Relaxed structures from a DFT study of NbAl3 (I4/mmm); D022 structure, in shear on (110) along [1-10]

They can include metastable forms, forms that only their symmetry keeps from distorting, and reference structures, such as a clean host or a free molecule. Many lattices were held, and may come from another functional.

The crystal (NbAl3), relaxed in r2SCAN with its shear strain held at 1.4% and its other strains free:
{"group": "Immm", "cell": {"a": 3.805, "b": 3.859, "c": 8.573}, "sites": [["Al", "2c", 0, 0, 0.5], ["Al", "4j", 0, 0.5, 0.2502], ["Nb", "2a", 0, 0, 0]]}

The crystal (NbAl3), relaxed in r2SCAN with its shear strain held at 3.5% and its other strains free:
{"group": "C2/m", "cell": {"a": 5.418, "b": 8.577, "c": 3.765, "beta": 133.98}, "sites": [["Al", "2b", 0, 0.5, 0], ["Al", "4h", 0, 0.2495, 0.5], ["Nb", "2a", 0, 0, 0]]}

The crystal (NbAl3), relaxed in r2SCAN with its shear strain held at 7% and its other strains free:
{"group": "C2/m", "cell": {"a": 5.416, "b": 8.591, "c": 3.698, "beta": 132.91}, "sites": [["Al", "2b", 0, 0.5, 0], ["Al", "4h", 0, 0.2489, 0.5], ["Nb", "2a", 0, 0, 0]]}

The crystal (NbAl3), relaxed in r2SCAN with its shear strain held at 10.5% and its other strains free:
{"group": "C2/m", "cell": {"a": 5.412, "b": 8.614, "c": 3.632, "beta": 131.81}, "sites": [["Al", "2b", 0, 0.5, 0], ["Al", "4h", 0, 0.2482, 0.5], ["Nb", "2a", 0, 0, 0]]}

The crystal (NbAl3), relaxed in r2SCAN with its shear strain held at 14% and its other strains free:
{"group": "C2/m", "cell": {"a": 5.407, "b": 8.647, "c": 3.567, "beta": 130.66}, "sites": [["Al", "2b", 0, 0.5, 0], ["Al", "4h", 0, 0.2475, 0.5], ["Nb", "2a", 0, 0, 0]]}

The crystal (NbAl3), relaxed in r2SCAN with its shear strain held at 17.5% and its other strains free:
{"group": "C2/m", "cell": {"a": 5.402, "b": 8.691, "c": 3.502, "beta": 129.48}, "sites": [["Al", "2b", 0, 0.5, 0], ["Al", "4h", 0, 0.247, 0.5], ["Nb", "2a", 0, 0, 0]]}

The crystal (NbAl3), relaxed in r2SCAN with its shear strain held at 21% and its other strains free:
{"group": "C2/m", "cell": {"a": 5.403, "b": 8.739, "c": 3.438, "beta": 128.33}, "sites": [["Al", "2b", 0, 0.5, 0], ["Al", "4h", 0, 0.247, 0.5], ["Nb", "2a", 0, 0, 0]]}

The crystal (NbAl3), relaxed in r2SCAN with its shear strain held at 19.25% and its other strains free:
{"group": "C2/m", "cell": {"a": 5.403, "b": 8.713, "c": 3.47, "beta": 128.91}, "sites": [["Al", "2b", 0, 0.5, 0], ["Al", "4h", 0, 0.247, 0.5], ["Nb", "2a", 0, 0, 0]]}

The crystal (NbAl3), relaxed in r2SCAN with its shear strain held at 24.5% and its other strains free:
{"group": "C2/m", "cell": {"a": 5.411, "b": 8.803, "c": 3.371, "beta": 127.27}, "sites": [["Al", "2b", 0, 0.5, 0], ["Al", "4h", 0, 0.2477, 0.5], ["Nb", "2a", 0, 0, 0]]}

The crystal (NbAl3), relaxed in r2SCAN with its shear strain held at 22.75% and its other strains free:
{"group": "C2/m", "cell": {"a": 5.405, "b": 8.769, "c": 3.405, "beta": 127.78}, "sites": [["Al", "2b", 0, 0.5, 0], ["Al", "4h", 0, 0.2473, 0.5], ["Nb", "2a", 0, 0, 0]]}

The crystal (NbAl3), relaxed in r2SCAN with its shear strain held at 21.88% and its other strains free:
{"group": "C2/m", "cell": {"a": 5.402, "b": 8.752, "c": 3.422, "beta": 128.03}, "sites": [["Al", "2b", 0, 0.5, 0], ["Al", "4h", 0, 0.2471, 0.5], ["Nb", "2a", 0, 0, 0]]}

The crystal (NbAl3), relaxed in r2SCAN with its shear strain held at 20.17% and its other strains free:
{"group": "C2/m", "cell": {"a": 5.402, "b": 8.726, "c": 3.453, "beta": 128.6}, "sites": [["Al", "2b", 0, 0.5, 0], ["Al", "4h", 0, 0.247, 0.5], ["Nb", "2a", 0, 0, 0]]}

The crystal (NbAl3), relaxed in PBEsol with its shear strain held at 1.4% and its other strains free:
{"group": "Immm", "cell": {"a": 3.798, "b": 3.852, "c": 8.572}, "sites": [["Al", "2a", 0, 0, 0], ["Al", "4j", 0, 0.5, 0.2498], ["Nb", "2c", 0, 0, 0.5]]}

The crystal (NbAl3), relaxed in PBEsol with its shear strain held at 3.5% and its other strains free:
{"group": "C2/m", "cell": {"a": 5.409, "b": 8.576, "c": 3.758, "beta": 133.98}, "sites": [["Al", "2b", 0, 0.5, 0], ["Al", "4h", 0, 0.2494, 0.5], ["Nb", "2a", 0, 0, 0]]}

The crystal (NbAl3), relaxed in PBEsol with its shear strain held at 7% and its other strains free:
{"group": "C2/m", "cell": {"a": 5.406, "b": 8.59, "c": 3.692, "beta": 132.92}, "sites": [["Al", "2b", 0, 0.5, 0], ["Al", "4h", 0, 0.2487, 0.5], ["Nb", "2a", 0, 0, 0]]}

The crystal (NbAl3), relaxed in PBEsol with its shear strain held at 10.5% and its other strains free:
{"group": "C2/m", "cell": {"a": 5.403, "b": 8.614, "c": 3.626, "beta": 131.81}, "sites": [["Al", "2b", 0, 0.5, 0], ["Al", "4h", 0, 0.248, 0.5], ["Nb", "2a", 0, 0, 0]]}

The crystal (NbAl3), relaxed in PBEsol with its shear strain held at 14% and its other strains free:
{"group": "C2/m", "cell": {"a": 5.399, "b": 8.648, "c": 3.561, "beta": 130.67}, "sites": [["Al", "2b", 0, 0.5, 0], ["Al", "4h", 0, 0.2473, 0.5], ["Nb", "2a", 0, 0, 0]]}

The crystal (NbAl3), relaxed in PBEsol with its shear strain held at 17.5% and its other strains free:
{"group": "C2/m", "cell": {"a": 5.397, "b": 8.691, "c": 3.497, "beta": 129.53}, "sites": [["Al", "2b", 0, 0.5, 0], ["Al", "4h", 0, 0.2469, 0.5], ["Nb", "2a", 0, 0, 0]]}

The crystal (NbAl3), relaxed in PBEsol with its shear strain held at 21% and its other strains free:
{"group": "C2/m", "cell": {"a": 5.401, "b": 8.739, "c": 3.433, "beta": 128.4}, "sites": [["Al", "2b", 0, 0.5, 0], ["Al", "4h", 0, 0.247, 0.5], ["Nb", "2a", 0, 0, 0]]}

The crystal (NbAl3), relaxed in PBEsol with its shear strain held at 24.5% and its other strains free:
{"group": "C2/m", "cell": {"a": 5.414, "b": 8.802, "c": 3.367, "beta": 127.39}, "sites": [["Al", "2b", 0, 0.5, 0], ["Al", "4h", 0, 0.2476, 0.5], ["Nb", "2a", 0, 0, 0]]}

The crystal (NbAl3), relaxed in PBEsol with its shear strain held at 19.04% and its other strains free:
{"group": "C2/m", "cell": {"a": 5.397, "b": 8.71, "c": 3.469, "beta": 129.02}, "sites": [["Al", "2b", 0, 0.5, 0], ["Al", "4h", 0, 0.2469, 0.5], ["Nb", "2a", 0, 0, 0]]}

The crystal (NbAl3), relaxed in RPBE with its shear strain held at 1.4% and its other strains free:
{"group": "Immm", "cell": {"a": 3.847, "b": 3.902, "c": 8.681}, "sites": [["Al", "2c", 0, 0, 0.5], ["Al", "4j", 0, 0.5, 0.2502], ["Nb", "2a", 0, 0, 0]]}

The crystal (NbAl3), relaxed in RPBE with its shear strain held at 3.5% and its other strains free:
{"group": "C2/m", "cell": {"a": 5.478, "b": 8.685, "c": 3.807, "beta": 133.98}, "sites": [["Al", "2b", 0, 0.5, 0], ["Al", "4h", 0, 0.2494, 0.5], ["Nb", "2a", 0, 0, 0]]}

The crystal (NbAl3), relaxed in RPBE with its shear strain held at 7% and its other strains free:
{"group": "C2/m", "cell": {"a": 5.476, "b": 8.699, "c": 3.74, "beta": 132.91}, "sites": [["Al", "2b", 0, 0.5, 0], ["Al", "4h", 0, 0.2488, 0.5], ["Nb", "2a", 0, 0, 0]]}

The crystal (NbAl3), relaxed in RPBE with its shear strain held at 10.5% and its other strains free:
{"group": "C2/m", "cell": {"a": 5.472, "b": 8.723, "c": 3.673, "beta": 131.81}, "sites": [["Al", "2b", 0, 0.5, 0], ["Al", "4h", 0, 0.2481, 0.5], ["Nb", "2a", 0, 0, 0]]}

The crystal (NbAl3), relaxed in RPBE with its shear strain held at 14% and its other strains free:
{"group": "C2/m", "cell": {"a": 5.468, "b": 8.758, "c": 3.607, "beta": 130.66}, "sites": [["Al", "2b", 0, 0.5, 0], ["Al", "4h", 0, 0.2474, 0.5], ["Nb", "2a", 0, 0, 0]]}

The crystal (NbAl3), relaxed in RPBE with its shear strain held at 17.5% and its other strains free:
{"group": "C2/m", "cell": {"a": 5.464, "b": 8.803, "c": 3.542, "beta": 129.49}, "sites": [["Al", "2b", 0, 0.5, 0], ["Al", "4h", 0, 0.2468, 0.5], ["Nb", "2a", 0, 0, 0]]}

The crystal (NbAl3), relaxed in RPBE with its shear strain held at 21% and its other strains free:
{"group": "C2/m", "cell": {"a": 5.47, "b": 8.851, "c": 3.478, "beta": 128.38}, "sites": [["Al", "2b", 0, 0.5, 0], ["Al", "4h", 0, 0.247, 0.5], ["Nb", "2a", 0, 0, 0]]}

The crystal (NbAl3), relaxed in RPBE with its shear strain held at 24.5% and its other strains free:
{"group": "C2/m", "cell": {"a": 5.484, "b": 8.914, "c": 3.411, "beta": 127.38}, "sites": [["Al", "2b", 0, 0.5, 0], ["Al", "4h", 0, 0.2477, 0.5], ["Nb", "2a", 0, 0, 0]]}

The crystal (NbAl3), relaxed in RPBE with its shear strain held at 19.11% and its other strains free:
{"group": "C2/m", "cell": {"a": 5.466, "b": 8.822, "c": 3.513, "beta": 128.97}, "sites": [["Al", "2b", 0, 0.5, 0], ["Al", "4h", 0, 0.2469, 0.5], ["Nb", "2a", 0, 0, 0]]}
